DFT results

With DFT (r2SCAN), we obtain for an extra Cu atom in fluorosilicate glass (SiOF) with 7% F (charge -1, mean over cells' lowest sites) (remark: the glass is a bond-switching model) a net atomic charge of Cu from Bader analysis of 0.18 e and a M_tot of 0 Bohr magnetons.
Calculations on gaseous Ru(C6H6) (name: (benzene)ruthenium) with ωB97X-D3(BJ) yield a Ru–C distance (center to ligand) of 2.227 Å.
Calculations on the gas-phase dissociation InMe2(SiMe3) → InMe2 + SiMe3 with r2SCAN-D4//ωB97X-D3(BJ) (remark: not checked against measurements) yield a bond dissociation energy (BDE) at 0 K of 2.41 eV.
With r2SCAN on r2SCAN+rVV10 geometries, we obtain for a C atom (in C12H34N4Zr; bonded to 2 H, N and C; one of 4 alike) of reacted Zr(NEtMe)4 (turned into C12H34N4Zr (with H2 from the slab, on O)) on amorphous SiO2 bearing 4.1 OH groups per square nanometer (coverage 0.69 per nm²) (remark: one small patch, and a learned potential made the glass; the surface is metastable, as it has a lower form; other products may be lower) an initial-state Bader charge of C (no core hole) of 0.41 e, a final-state partial charge on C from Bader analysis, including the charge of the core hole of -0.75 e, a Bader electron gain ΔN of the adsorbate in response to core ionization (overestimates the transferred charge) of 0.07 and an initial-state ΔBE(C 1s) range across like atoms (max − min) of 0.44 eV.